* Si-C scission of SiF₃-CF₃ by HF₂⁻ in water, modelling a low-k film before or after plasma exposure, 3 additional explicit water molecules, 1 M etchant, associative pathway, not the lowest path found: PBE0-D3(BJ)/SMD//B3LYP-D4 (remark: this method missed its lab check; rough, as a constrained structure stands in for a saddle) Gibbs energy barrier at 25 °C (largest rise from the reactants or any minimum reached first) 121.1 kJ/mol
* 4H-carborundum, complex of a vanadium-on-silicon substitution and a chlorine-on-carbon substitution, 4H polytype, charge +2, spin 1, on the quasi-cubic site of C and the quasi-cubic site of Si, about C3v symmetry, nucleus: V with 4 C at 1.98 to 2.41 Å and 1 Cl at 2.35 Å, part of the defect and with the most spin: r²SCAN on HSE06 geometries (remark: transition-metal guests' couplings missed their lab check; the orbital term is left out, and may be large) isotropic ⁵¹V hyperfine coupling a -51.9 MHz, axial ⁵¹V hyperfine coupling b (A∥ = a + 2b) 36.0 MHz
* interstitial Ga impurity in hydrogenated silicon carbonitride dielectric (amorphous SiCN:H, [H] = 21 at.%), in charge state +2, E_F = (E_VBM + E_CBM)/2, averaged over the most favourable site per cell: r2SCAN (remark: not checked against measurements; the glass is a bond-switching model; the guest binds to a flaw of the glass in some cells; the glass settled further in some cells) solution energy (against bulk Ga) 1.83 eV, solution energy (against a free Ga atom) -1.01 eV
* an O vacancy with added N near the interface of amorphous Al2O3 on ZnO(11-20), 0.5 Å into the amorphous Al2O3 from interface 1: TASK (remark: one site in one model; shallow levels aren't counted; includes a wider rearrangement of the stack; a charge that is stable in HSE06 wasn't tried in r2SCAN) stable charge with the Fermi level at the VBM of ZnO 3 e, stable charge with the Fermi level at the CBM of ZnO -1 e
* outward O migration at the mixed Mo/Si termination of tetragonal MoSi₂(110), surface coverage of 5.6 O atoms per nm², 3 per supercell, most weakly adsorbed atom going from its most favorable site no deeper than 2.15 Å to its most favorable surface site, the rest left on the surface: BEEF-vdW on rescaled rev-vdW-DF2 geometries (remark: not checked against measurements; metastable, as a structure with another adatom moved lies lower; a lower minimum on the inner side makes the barrier from there higher; the saddle leads to a state with another adatom moved; not the effective barrier, as the route passes a lower minimum that would trap the atom) energy of the saddle point relative to the starting site (without zero-point energy) 0.18 eV
* gallium monophosphide, hydrogen-silicon pair (Hᵢ–Si_Ga), charge 0, C3v symmetry, local vibrational mode: the 3rd highest of 4, 2-fold degenerate: RPBE at r²SCAN's lattice harmonic wavenumber (64-site cell, one k-point) 474 cm-1
* substrate-free HfO₂ film 6 cation layers thick, cut parallel to the (101) plane of the tetragonal P42/nmc crystal, indices referred to a 3.6 × 3.6 × 5.2 Å cell, clean surfaces, 1 Mg substituting for Hf and 1 O vacancy per 45 Å² surface cell, dopants in the top cation layer: r²SCAN+rVV10 (remark: not checked against measurements; includes the doped film's leaving its phase) mean change on doping in the bond vectors of cation layer 1 (counted from the face near the dopants) 0.54 Å, mean change on doping in the bond vectors of cation layer 2 (counted from the face near the dopants) 0.49 Å, mean change on doping in the bond vectors of cation layer 3 (counted from the face near the dopants) 0.50 Å, mean change on doping in the bond vectors of cation layer 4 (counted from the face near the dopants) 0.50 Å, mean change on doping in the bond vectors of cation layer 5 (counted from the face near the dopants) 0.50 Å, mean change on doping in the bond vectors of cation layer 6 (counted from the face near the dopants) 0.49 Å
* a-In-Ga-O (cation ratio In:Ga = 2:1), O atom (bonded to 1 In and 2 Ga; 3.43 Å from the defect) at an O vacancy holding two H (charge +2; as one H on metal and a hydroxyl; the missing O was bonded to 2 In and 2 Ga; nearest metals Ga at 1.8 Å, Ga at 1.9 Å, In at 2.7 Å, In at 3.2 Å and Ga at 3.5 Å): r2SCAN (remark: not checked against measurements; a learned potential made the glass; includes a lasting rearrangement of the glass; without the cell's charged background, about 0.2 eV higher per unit of positive charge; with the core hole its sign may differ) initial-state O 1s binding-energy shift (relative to its element's mean in the defect-free film) -0.46 eV, initial-state O 1s binding-energy shift (relative to the same atom without the defect) 0.12 eV
* NH on Al/Ni-terminated NiAl(110) with 5.3 preadsorbed Al(CH₃) per nm², in-plane cell area 0.94 nm²: optB88-vdW//rev-vdW-DF2 (remark: the same calculation in rev-vdW-DF2 missed its lab check on clean surfaces; an adsorbed state may be short-lived) formation energy (against NH3(g) and H2(g)) -0.06 eV, change in adsorption energy from the clean surface (positive if weaker) 0.36 eV
* β-Ga2O3 (space group C2/m), Fe on Ga's site next to Mg on Ga's site, in its lowest form at each charge: r2SCAN (remark: not checked against measurements) relaxation volume (charge 0) 1.8 Å³
* gaseous Co(PF3)3, name: tris(trifluorophosphine)cobalt: binary-encounter-Bethe (BEB) theory on G0W0 levels//ωB97X-D3(BJ) (remark: not checked against measurements) total electron-impact ionization cross section at 70 eV 20.4 Å², total electron-impact ionization cross section at 100 eV 21.9 Å², total electron-impact ionization cross section at 200 eV 20.1 Å², total electron-impact ionization cross section at 500 eV 13.5 Å², total electron-impact ionization cross section at 1000 eV 8.63 Å²
* alpha-quartz SiO2 (space group P3221), Re on Si's site, charge +1, spin 1, about C2 symmetry, nucleus: O with 1 Si at 1.66 Å and 1 Re at 1.83 Å, 1.83 Å from the atom with the most spin, mean of 2 alike: HSE06 isotropic ¹⁷O hyperfine coupling a -6.22 MHz, axial ¹⁷O hyperfine coupling b (A∥ = a + 2b) 7.39 MHz, quadrupole coupling eQVzz/h of ¹⁷O -5.49 MHz, field-gradient asymmetry η 0.17, net spin on the atom (in its Voronoi cell) 0.163 electrons, net s spin on the atom (in its PAW sphere) 0.002 electrons
* hexagonal lanthanum sesquioxide, hydrogen-vacancy pair (Hᵢ–Vac_O), charge -3, spin 1, on the O site with 4 La at a mean 2.39 Å, about C3v symmetry, nucleus: La with 1 H at 2.29 Å and 6 O at 2.39 to 3.01 Å, with the most spin, mean of 3 alike: DD-PBE0 on HSE06 geometries (remark: hardly checked against measurements for such a metal; not fully relaxed; the orbital term is left out, and may be large; the isotropic part lacks core polarization) isotropic ¹³⁹La hyperfine coupling a 56.8 MHz, axial ¹³⁹La hyperfine coupling b (A∥ = a + 2b) -5.58 MHz
* ordered Hf₀.₅Zr₀.₅O₂ (space group Pc, no. 7), yttrium-scandium pair (Y_Zr–Sc_Hf), ferroelectric orthorhombic phase with alternating (001) planes of Hf and Zr, q = 0: r2SCAN (remark: such values missed their lab check) initial-state O 1s binding-energy shift from the perfect crystal (one atom 1.1 Å from the defect's centre) -0.46 eV, initial-state O 1s binding-energy shift from the perfect crystal (one atom 1.7 Å from the defect's centre) 2.76 eV, initial-state O 1s binding-energy shift from the perfect crystal (one atom 1.8 Å from the defect's centre) 2.68 eV, initial-state O 1s binding-energy shift from the perfect crystal (one atom 2.7 Å from the defect's centre) -0.11 eV, initial-state O 1s binding-energy shift from the perfect crystal (one atom 2.8 Å from the defect's centre, the lower in value of 2 sorts there) -0.32 eV, initial-state O 1s binding-energy shift from the perfect crystal (one atom 2.8 Å from the defect's centre, the higher in value of 2 sorts there) -0.17 eV
* amorphous Ga-Zn oxide (Ga:Zn = 1:5), O atom (bonded to 4 Zn at 1.88 to 2.08 Å) (the lower in coupling of 2 such), defect-free, quenched sample 4: r2SCAN (remark: such values missed their lab check; a learned potential made the glass) quadrupole coupling C_Q of ¹⁷O 2.72 MHz, field-gradient asymmetry η 0.34
* aqueous [WO(C2H3O2)(OH)2(H2O)2], distorted octahedral, doublet, ligand bound by 1 carboxyl O; ligand, in any protonation state: acetate: ωB97M-V/SMD//B3LYP-D4 with no outer waters HOMO energy -8.029 eV, LUMO energy (may be a diffuse state) 0.608 eV, continuum solvation energy -158.4 kJ/mol, dipole moment 11.22 D